First-principles data

When an O atom (bonded to 3 In and 1 Zn; 2.41 Å from the defect) at an O vacancy with one H 2.3 Å away (charge -1; as H on metal; the missing O was bonded to 3 In; the metals nearest to the vacant site are In at 1.5 Å, In at 1.9 Å, In at 2.3 Å, In at 3.1 Å and In at 3.5 Å) in amorphous In-Ga-Zn oxide (In:Ga:Zn = 10:1:1) is calculated with HSE06 on r2SCAN geometries (remark: such values missed their lab check; a learned potential made the glass; it may ionize in a larger cell; metals trap two of the electrons, and in HSE06 such forms are almost never as stable as charge +1), the C_Q (e²qQ/h) of ¹⁷O is -1.54 MHz. We ran harmonic transition-state theory on rev-vdW-DF2 on the reaction SiH3CH3* → CH3* + SiH3* on Si-terminated Mo3Si(110) precovered with 8.9 Si per nm² (1.35 nm² cell) (remark: this method missed its lab check on clean surfaces' barriers; the surface itself rearranges) and found that its log₁₀ of the forward rate constant kf (s⁻¹) at 200 °C is -4.1, its log₁₀ of the forward rate constant kf (s⁻¹) at 300 °C is -1.7, its log₁₀ of the forward rate constant kf (s⁻¹) at 400 °C is 0.1, its log10 kb (s⁻¹ per site, unit coverages) at 300 °C is -8.8 and its log10 of the reactive sticking probability at 300 °C is -13.2. When the recoil ejection of F from the surface of (111) surface of aluminum, initially bare, with 3.6 fluorine atoms added per square nanometer (single trajectory, topmost F bonded to 1 surface Al atom and given 7.732 eV of kinetic energy along the outward normal, 0.83 nm² supercell, T = 0 K) is calculated with r2SCAN molecular dynamics, the potential energy gained by the system at time 6.33 fs is 1.62 eV, the potential energy gained by the system at time 13.78 fs is 3.29 eV, the potential energy gained by the system at time 21.23 fs is 4.26 eV, the potential energy gained by the system at time 32.03 fs is 5.12 eV, the potential energy gained by the system at time 44.91 fs is 5.63 eV and the potential energy gained by the system at time 59.46 fs is 6.00 eV. When gaseous InH2Ph (name: dihydrido(phenyl)indium) is calculated with binary-encounter-Bethe (BEB) theory on G0W0 levels//ωB97X-D3(BJ) (remark: not checked against measurements), the Maxwell-averaged electron ionisation rate coefficient ⟨σv⟩ at Te = 2 eV is 7.4e-16 m³/s, the Maxwell-averaged electron ionisation rate coefficient ⟨σv⟩ at Te = 3 eV is 5.3e-15 m³/s, the Maxwell-averaged electron ionisation rate coefficient ⟨σv⟩ at Te = 5 eV is 3.1e-14 m³/s and the Maxwell-averaged electron ionisation rate coefficient ⟨σv⟩ at Te = 10 eV is 1.5e-13 m³/s.